Simulation summary

When Sc6CuAuIn4 in I4/mmm is calculated with PBEsol, the density of electronic states g(E) within roughly 0.4 eV on either side of the Fermi level is 0.833 states/eV per atom.
We ran PET-OMat-S (machine-learned potential) on BeZnSi2Sb3P in P1 and found that its atomic volume is 24 A^3/atom.